Calculated properties

crystal & symmetry & theory & result \\
\hline
Rb2LiSrBr5 & Cmc21 & r2SCAN+rVV10 & electron density of states mass 0.38 m_e; effective density of conduction states at 300 K 5.9e+18 per cm³; distance to the next conduction band 0.12 eV; hole mass 6.8 m_e; hole density of states mass 9.0 m_e; effective density of valence states at 300 K 6.8e+20 per cm³ \\
Ba2SrAl2Sn2 & Immm & r2SCAN meta-GGA & field gradient Vzz (Sn) -5.58 ×10²¹ V/m²; field gradient's asymmetry (Sn) 0.53 \\